According to PBE+D3(BJ), a sheet of SbAsI6 (space group R3) (1 layer) has an E_vac − E_CBM of 3.9 eV.

At the PBEsol level, a (112̄0)-oriented surface of gallium aluminum antimonide Ga₃AlSb₄ (space group P3m1) (t_film = 8.6 Å) shows a mean distance to the closest neighbouring atom of 2.628 angstrom, a geometric slab thickness excluding atomic radii of 7.080 angstrom and a minimum nearest-neighbour distance of 2.608 angstrom.

At the PBE+D3(BJ) level, a Hᵢ[0] center in Ga₄TeSe₃ (space group P3m1) (32-atom simulation cell) shows a displacement d_max of the most displaced host atom of 0.359 angstrom.

According to MACE-MPA-0 (machine-learned potential), hexagonal close-packed aluminum has a highest phonon frequency at q = 0 for the cell used in the calculation of 251.9 1/cm.

At the r2SCAN level, a Hg_In center in indium nitride (InN) (site fraction 1/18) shows a substitution energy E_sub of 3.8 eV.

At the LDA level, a neutral Zr vacancy in ZrN (space group P63/mmc) (36-atom cell, Zr-rich) (remark: doubtful: it includes the strain energy of another functional's geometry) shows a formation energy of 5.2 eV.

According to PBE, B20 rhodium germanide(001) (t_film = 7.3 Å) has a WF of 4.5 eV.

According to PBE, a V_S[0] center (site 4 of 5) in a sheet of Hf₃S₅Te (27-atom simulation cell) (remark: doubtful) has a WF of 4.6 eV.